First-principles data

Formula & Space group & Case & Method & Remark & Result \\
\hline
monoclinic NiCoB$_2$ & Pm & - & r²SCAN & - & computed energy gap 0.00 eV \\
hexagonal PdScY & P$\bar{6}$2m & (10$\bar{1}$0) facet, slab thickness = 18.3 Å & LDA (VWN) & doubtful: it includes the strain energy of another functional's geometry & surface energy σ 1.39 J/m^2 \\
tetragonal ScBaAs & P4/nmm & (101) facet, slab thickness = 7.9 Å & HSE06 & doubtful: it includes the strain energy of another functional's geometry & surface energy σ 0.83 J/m^2 \\
AlB2-type TiB2 & P6/mmm & Ir substituting for Ti, 1 in 8 & MS1 & doubtful: it includes the strain energy of another functional's geometry & energy of substitution 4.64 eV \\
monoclinic Ga$_4$Se$_3$Te$_3$ & Cm & (010) facet, slab thickness = 8.1 Å & HSE06 & - & ionisation energy 6.02 eV \\
triclinic GaIn$_2$PAs$_2$ & P1 & neutral Ga$_{In}$ (site 2 of 3), 36 atoms/cell & r²SCAN & - & average outward breathing displacement of the defect's nearest neighbours -0.145 angstrom; maximum host-atom displacement 0.151 angstrom \\
beryllium mercury zinc sulfide Be₂HgZnS₄ & Cm & - & PBEsol & - & m$_h$* (harmonic average over directions) 0.480 m_0; isotropic shear modulus μ (Hill approximation) 35.25 GPa; isotropic Young's modulus in the Voigt–Reuss–Hill (VRH) scheme 91.93 GPa; ν$_{VRH}$ 0.304; aggregate compressional wave velocity V$_P$ 5.121 km s⁻¹ \\
tetragonal Ir$_4$Fe$_3$Cr & I4/mmm & (100) facet, slab thickness = 3.7 Å & LDA & doubtful & computed energy gap 0.00 eV \\
monoclinic MoGe$_2$O$_6$ & C2/c & (001) facet, slab thickness = 10.6 Å & PBEsol & - & largest atomic spin magnetic moment 0.487 μB \\
tetragonal Al$_2$CoTa & P4/mmm & neutral V$_{Al}$, relative to the pure elements, supercell of 32 atoms & rev-vdW-DF2 & doubtful: it includes the strain energy of another functional's geometry & defect formation enthalpy ΔH$_f$ 3.08 eV \\
monoclinic ZrHfCl$_4$Br$_4$ & P2 & - & r2SCAN+D3(BJ) & - & mean separation ⟨d⟩ between zirconium and its 6 closest neighbors 2.549 angstrom \\
A15 CoV$_3$ & - & Pt$_{Co}$, substitution level 1/8 & HSEsol & - & electronic density of states near the Fermi level (within about 0.4 eV) 0.606 states/eV per atom \\
tetragonal Ga$_2$Nb$_2$Ti & P4/mbm & (100) facet, slab thickness = 13.6 Å & r²SCAN & - & surface energy σ 2.64 J/m^2 \\
tetragonal WLiRbO$_4$ & I$\bar{4}$ & (100) facet, slab thickness = 8.6 Å & SG4 & - & EA 2.22 eV \\
In3Te4 & P-43m & Sn substituting for In, 1 in 12 & LDA & - & electronic density of states near the Fermi level (within about 0.4 eV) 0.417 states/eV per atom \\
monoclinic TaZr$_3$Se$_7$Te & Cm & isolated sheet, 1L nanosheet & rVV10 & - & computed energy gap 0.00 eV \\
HfSiSe4 & I41/a & - & r²SCAN & - & formation energy per atom -0.76 eV atom⁻¹ \\
orthorhombic Ru$_4$Hf$_3$Ge & Pmmm & Si$_{Ge}$, substitution level 1/4 & PBEsol & - & energy of substitution -0.52 eV \\
monoclinic Al$_8$PAs$_3$Sb$_4$ & Pm & In$_{Al}$ (site 7 of 8), substitution level 1/16 & PBEsol & - & energy of substitution 0.42 eV \\
BiAsSe3 & - & neutral As-on-Se antisite (next to 3 As and 3 Bi) in a sheet, 45-atom cell & WC & doubtful & work function Φ 5.51 eV \\
orthorhombic Sn$_2$CaO$_3$ & Pnma & isolated sheet, 1L nanosheet & rVV10 & - & ionisation energy 5.03 eV \\
Pd3Ag5 & Cmmm & In substituting for Ag (site 2 of 3), 1 in 20 & PBEsol & - & energy of substitution -1.35 eV \\
tetragonal SnCdCuAgSe$_4$ & I$\bar{4}$ & Cl$_{Se}$, substitution level 1/20 & PET-OMat-S (machine-learned potential) & - & energy of substitution -0.49 eV \\
monoclinic InCdZnNaS$_4$ & Cm & - & PBEsol & - & mass density 3.874 g/cc; average distance from each atom to its closest neighbor 2.413 angstrom; a 14.63 angstrom; lattice parameter b 4.032 angstrom; lattice parameter c 7.064 angstrom; angle between the a and c axes of the conventional cell 114.1 deg \\
tetragonal ZnCa$_2$NAs & P4/mmm & P$_{As}$, doped with 12.5% phosphorus & r²SCAN & - & a 4.863 angstrom; lattice parameter c 3.894 angstrom; mean dopant-site bond length (CN = 12) 3.214 angstrom; relative change in volume per atom -0.390 % \\
LaOAt & - & sheet & HSE06 & - & a 4.171 angstrom; thickness between the outermost atoms 6.395 angstrom \\
tetragonal Pt$_3$IrLa$_2$Si$_4$ & P$\bar{4}$m2 & - & r²SCAN & - & a 4.225 angstrom; lattice parameter c 10.09 angstrom \\
hexagonal tantalum arsenide (TaAs) & P6$_3$/mmc & (10$\bar{1}$0) facet, slab thickness = 14.4 Å & PBEsol & - & surface energy σ 1.77 J/m^2 \\
rhombohedral Cu$_2$AgNi & R3m & (11$\bar{2}$0) facet, slab thickness = 7.9 Å & EAM (force field) & - & surface energy σ 1.37 J/m^2 \\
monoclinic TiZr$_5$C$_6$ & C2/m & (100) facet, slab thickness = 6.9 Å & r²SCAN & - & work function Φ 3.56 eV \\
ordered Cs₀.₅Rb₀.₅SbS₂ & C2 & (1 0 0)-oriented surface, d_slab = 19.7 Å & optPBE-vdW & doubtful: it includes the strain energy of another functional's geometry & surface energy σ 0.30 J/m^2 \\
zinc aluminate spinel & - & Cd$_{Zn}$, substitution level 1/8 & optB86b-vdW & - & computed maximum gap around the Fermi energy 3.951 eV; computed HOMO-LUMO energy gap ΔE$_{HL}$ 3.951 eV \\